crystal & symmetry & theory & remark & highest phonon wavenumber at q = 0 (without LO–TO splitting) [cm⁻¹] \\
\hline
orthorhombic As2 Ga3 In1 Sb2 & Amm2, No. 38 & DFT (PBEsol) & without LO-TO splitting & 228 \\
tetragonal Nb1 Sn1 Ti2 & P4/mmm, No. 123 & DFT (PBEsol) & without LO-TO splitting & 258 \\